First-principles data

r2SCAN run on C DB (three Si back bonds) with the DB atom replaced by N near the interface of SiO2 on the (0001) and (000-1) faces of 4H-SiC, 0.9 Å deep in 4H-SiC, interface 2, C-face (000-1) 4H-SiC/SiO2 (remark: one site in one model; not checked against measurements) finished: passivation reaction energy (negative if exothermic) exchanging atoms with N2 molecules and graphite (Fermi level at mid-gap of 4H-SiC) = -3.19 eV